Compound & Case & Method & Remark & Result \\
\hline
amorphous Hf91Te9 oxide & - & r2SCAN+rVV10 & a learned potential made the glass; this method failed its lab check; its conductivities tend to be low & Allen-Feldman thermal conductivity (600 K) 0.940 W/(m K) \\
non-crystalline Hf2Si2N2O5 & zirconium substituting for hafnium (Zr_Hf) & hybrid DFT (HSE06) & this method failed its lab check in oxides; a learned potential made the glass & standard deviation over sites of the transition level above valence band (0/-1) 0.26 eV \\
non-crystalline Si4N2O5 & boron substituting for silicon (B_Si) & hybrid DFT (HSE06) & this method missed its lab check in oxides; a learned potential made the glass; HSE06 spreads holes too much in silica; only 3 of 6 sites gave a value & standard deviation over sites of the vertical level above valence band (charge -1 to 0) 0.43 eV \\
non-crystalline Ta-Si-O (cation ratio Ta:Si = 93:7) & - & r2SCAN+rVV10 & a learned potential made the glass & density 7.032 g/cm³; Young's modulus 85.350 GPa; mean coordination of the cations 5.381; mean bond length 1.928 Å; formation energy -3.011 eV/atom \\